rhombohedral SrRhF$_{6}$(11-20) slab (space group R-3m, no. 166), 7.2 Å thick film by DFT (PBEsol) => γ$_{surf}$ 0.16 J m⁻²
Ga5As3Sb2 (space group I-4m2), (100) surface, 6.2 Å film by r2SCAN+rVV10+SOC (remark: doubtful: it includes the strain energy of another functional's geometry) => γ$_{surf}$ 0.78 J m⁻²
Hf3Zr3AuSb2 (space group P-62m), (10-10) surface, 13.3 Å film by r2SCAN+SOC (remark: doubtful: it includes the strain energy of another functional's geometry) => γ$_{surf}$ 1.77 J m⁻²
tetragonal Na$_{2}$InGaSe$_{4}$(100) slab (space group I-4, no. 82), 16.8 Å thick film by PET-OMat-S (machine-learned potential) => γ$_{surf}$ 0.36 J m⁻²
Sb5Se8 (space group F-43m), (001) surface, 5.8 Å film by HSEsol (remark: doubtful: it includes the strain energy of another functional's geometry) => γ$_{surf}$ 0.11 J m⁻²
tetragonal InGaSb$_{2}$(110) slab (space group I-42d, no. 122), 13.4 Å thick film by PET-MAD-S 1.6+D3(BJ) (machine-learned potential) => γ$_{surf}$ 0.62 J m⁻²
Y2Al3Si2 (space group C2/m), (001) surface, 12.9 Å film by mBEEF (remark: doubtful: it includes the strain energy of another functional's geometry) => γ$_{surf}$ 1.14 J m⁻²
Mg3SnSe4 (space group I-42m), (100) surface, 9.2 Å film by r2SCAN+D3(BJ) => γ$_{surf}$ 0.95 J m⁻²
rhombohedral Ge$_{6}$SiC(11-20) slab (space group R3m, no. 160), 3.8 Å thick film by rev-vdW-DF2 (remark: doubtful: it includes the strain energy of another functional's geometry) => γ$_{surf}$ 0.68 J m⁻²
LuO2 (space group C2/m), (010) surface, 7.1 Å film by r2SCAN+SOC => γ$_{surf}$ 1.59 J m⁻²
rhombohedral Ni$_{3}$AuSn$_{6}$(11-20) slab (space group R-3m, no. 166), 8.5 Å thick film by r2SCAN meta-GGA => γ$_{surf}$ 0.83 J m⁻²
triclinic K$_{2}$MnHgCl$_{6}$(110) slab (space group P-1, no. 2), 7.2 Å thick film by r2SCAN+rVV10 (remark: not the ground state; doubtful: it includes the strain energy of another functional's geometry) => γ$_{surf}$ 0.22 J m⁻²
cubic uranium dinitride(111) slab (space group Fm-3m, no. 225), 12.1 Å thick film by HSE06 hybrid DFT => γ$_{surf}$ 1.09 J m⁻²
CrNi5Zn4 (space group P4/mmm), (110) surface, 7.3 Å film by DFT (PBEsol) => γ$_{surf}$ 2.12 J m⁻²
monoclinic Ag$_{2}$In$_{2}$GeO$_{6}$(010) slab (space group C2/m, no. 12), 9.5 Å thick film by r2SCAN+D3(BJ)-ATM => γ$_{surf}$ 1.27 J m⁻²
tetragonal CaFePN(100) slab (space group P4/nmm, no. 129), 7.3 Å thick film by MACE-MPA-0 (machine-learned potential) => γ$_{surf}$ 1.58 J m⁻²